First-principles data

Task: estimate the PBE result for Pt5SnPb (space group P4/mmm, no. 123).
Answer: atomic volume 18.6 Å3/atom

Q: What does PBE give for Ga3AlO6 (space group Cm, no. 8) (ε_[001] = -0.75%, uniaxial)?
A: The longest Ga–neighbour distance in the first coordination sphere is 2.116 angstrom and the average strain perpendicular to the loading direction is 0.228 %.

Task: estimate the HSE06@PBE result for WSTe (space group R3m, no. 160).
Answer: calculated bandgap 0.92 eV

Task: estimate the BLYP result for Mg2ZnO3 (space group P-3m1) (-1% biaxial strain in the (0001) plane).
Answer: E(ε) − E(0) 1.546 meV/atom and average in-plane stress (σ_xx + σ_yy)/2 (tensile > 0) -2.188 GPa

Q: What does LDA give for SnAs (space group Fm-3m, no. 225) (constrained to the SnSb lattice)?
A: The elastic stiffness coefficient c44 is 23.67 GPa, the ν_H is 0.151, the longitudinal wave velocity of the polycrystalline aggregate is 3.274 km/s, the v_t (polycrystal) is 2.099 km/s and the Debye temperature from elastic wave velocities is 226.0 K.

Task: estimate the BLYP result for CaNi2Si2 (space group I4/mmm, no. 139) (at 6 GPa).
Answer: calculated bandgap 0.00 eV

Q: What does MACE-MPA-0 (machine-learned potential) give for ZrAlN (space group P31m, no. 157)?
A: The min. optical phonon freq. at Γ (imag. as negative) is 115.4 1/cm.

Q: What does PBE give for Ga7AlAs8 (space group Cm, no. 8) (+1% isotropic strain within the (100) plane) (remark: doubtful: the gap is so narrow that the bands may be inverted)?
A: The effective mass of electrons is 0.02 m_e.

Q: What does PBEsol give for InGaN2 (space group Cm) (-0.75% biaxial strain in the (010) plane)?
A: The atomic volume is 13.2 Å3/atom.

Q: What does PBE give for SnSiGe2 (space group P-4m2, no. 115) (-1% isotropic strain within the (001) plane)?
A: The strain perpendicular to the (001) plane is 0.758 %.

Q: What does GFN1-xTB (tight binding) give for AlGaAs2 (space group P-4m2, no. 115) (+0.8% isotropic strain within the (001) plane)?
A: The atomic volume is 23.0 Å3/atom.

Task: estimate the PBEsol result for GaAl2As3 (space group Imm2, no. 44).
Answer: atomic volume 22.9 Å3/atom